{"formula": "MnCu5Ga2", "sg": "P4/mmm, tetragonal", "xc": "DFT-r2SCAN", "largest sphere-integrated spin magnetic moment [μ_B]": 3.80}
{"formula": "La2Co2Rh3B4", "sg": "Fmmm, orthorhombic", "xc": "DFT-r2SCAN", "largest sphere-integrated spin magnetic moment [μ_B]": 0.24}